Calculated properties

According to r²SCAN, a (211) slab of Sm-Rh-In compound Sm<sub>4</sub>RhIn (space group F-43m, No. 216) has a surface energy σ of 1.13 J m⁻². At the r2SCAN+rVV10 level, nickel cobalt selenide (Ni<sub>2</sub>CoSe<sub>4</sub>) (space group Cm, No. 8) shows a signed spin polarisation of the current (majority +, minority −) of 5 %, a root mean square Fermi velocity of 3.59 10⁵ m/s, a lowest plasma frequency ω<sub>p</sub> along any direction of 2.46 eV, a product of bulk resistivity and electron mean free path of 22.4 10⁻¹⁶ Ω m², a ρλ along the best axis of 17.8 10⁻¹⁶ Ω m² and a ρ × λ (worst-case axis) of 32.4 10⁻¹⁶ Ω m². At the r2SCAN+rVV10 level, Y<sub>4</sub>AsTe<sub>3</sub> (space group Cmmm, No. 65) shows a cell volume per atom of 28.0 Å³/atom. At the PBEsol, harmonic level, lanthanum oxide (La<sub>4</sub>O) (space group Pm-3m, No. 221) shows a PBEsol frequency of the lowest zone-center optical mode (imaginary given as negative) of 78 1/cm, an ω<sub>max</sub>(Γ) (PBEsol, no NAC) of 287 1/cm, a PBEsol frequency of the softest cell-doubling mode (negative values denote imaginary modes) of 24 1/cm, a PBEsol minimum phonon frequency ω<sub>min</sub> (negative if imaginary, otherwise set to 0) of 0 1/cm, a maximum phonon frequency (PBEsol) of 331 1/cm and a mean vibrational frequency calculated with the PBEsol functional of 123 1/cm.